[PBEsol] rhombohedral Zr2Ta3C5 (No. 166), ε_biax = -2.4% in the (0001) plane: a-axis length = 3.124 angstrom, c lattice constant = 39.92 angstrom, mass density = 11.60 g cm⁻³, average nearest-neighbor distance = 2.226 angstrom, min. Ta–1NN distance = 2.200 angstrom, maximum distance from Ta to its first-shell neighbors = 2.219 angstrom
[PBE] cubic arsenic(II) sulfide (No. 225): a-axis length = 5.361 angstrom, mass density = 4.612 g cm⁻³, average nearest-neighbor distance = 2.681 angstrom; vs measured: AsS (monoclinic): density 3.5 g/cm³ (298 K)
[PBEsol] monoclinic Ga3Al2BN6 (No. 8), P = 4 GPa: a-axis length = 11.16 angstrom, unit-cell parameter b = 3.033 angstrom, c lattice constant = 7.287 angstrom, mass density = 4.997 g cm⁻³, average nearest-neighbor distance = 1.786 angstrom, min. B–1NN distance = 1.602 angstrom
[PBEsol] LiNbO3-type manganese metastannate, P = 2.5 GPa: a-axis length = 5.363 angstrom, c lattice constant = 13.98 angstrom, mass density = 6.339 g cm⁻³, average nearest-neighbor distance = 2.053 angstrom
[PBE] orthorhombic Sr2SnZrO6 (No. 38), P = 2 GPa: a-axis length = 8.207 angstrom, unit-cell parameter b = 5.851 angstrom, c lattice constant = 5.851 angstrom, mass density = 5.688 g cm⁻³, average nearest-neighbor distance = 2.216 angstrom, min. Sr–1NN distance = 2.875 angstrom
[r2SCAN+rVV10] PbGe3Se4 (Pm), +3% biaxial strain in the (001) plane: a-axis length = 4.667 angstrom, unit-cell parameter b = 4.035 angstrom, c lattice constant = 11.05 angstrom, mass density = 5.911 g cm⁻³, average nearest-neighbor distance = 2.594 angstrom, min. Pb–1NN distance = 2.867 angstrom
[PBEsol] Ti2NbRu3 (P4/mmm): a-axis length = 3.063 angstrom, c lattice constant = 9.293 angstrom, mass density = 9.367 g cm⁻³, average nearest-neighbor distance = 2.647 angstrom
[PBEsol] hexagonal SrHfZn6Ge3 (No. 174), ε_biax = -0.8% in the (0001) plane: a-axis length = 7.413 angstrom, c lattice constant = 3.999 angstrom, mass density = 7.647 g cm⁻³, average nearest-neighbor distance = 2.592 angstrom, min. Zn–1NN distance = 2.489 angstrom, maximum distance from Zn to its first-shell neighbors = 2.925 angstrom